First-principles data

SrCaAuSb (space group #216) was studied in r2SCAN+rVV10, where its E_form equals -1.0 eV/atom.

Ta4ZnC2P (space group #187) was studied in r²SCAN, where its E_form equals -0.7 eV/atom.

Within PBEsol, Sc2GaP (space group #63) is found to have an E_form of -1.1 eV/atom.

Within LDA, CaAg4P2 (space group #65) (remark: doubtful: it includes the strain energy of another functional's geometry) is found to have an E_form of -0.3 eV/atom.

K2HSI (space group P21/m) was studied in TM, where its E_form equals -1.2 eV/atom.

AgInSn (space group Pmc21) was studied in rev-vdW-DF2 (remark: doubtful: it includes the strain energy of another functional's geometry), where its E_form equals 0.0 eV/atom.

Mg2TeO5 (space group Cmcm) was studied in rSCAN (remark: doubtful: it includes the strain energy of another functional's geometry), where its E_form equals -2.2 eV/atom.

Sr2PdPtP2 (space group Pc) was studied in r²SCAN, where its E_form equals -1.2 eV/atom.

Within PET-OMAD-S (machine-learned potential), BeMg3Te4 (space group #8) is found to have an E_form of -0.7 eV/atom.

Within HSE06, LiBC4P4 (space group #215) is found to have an E_form of 0.8 eV/atom.

Within LDA, CSi5 (space group Imm2) (remark: doubtful: it includes the strain energy of another functional's geometry) is found to have an E_form of 0.1 eV/atom.

Within mBEEF, SnPtS2Te2 (space group P3m1) (remark: doubtful: it includes the strain energy of another functional's geometry) is found to have an E_form of -0.4 eV/atom.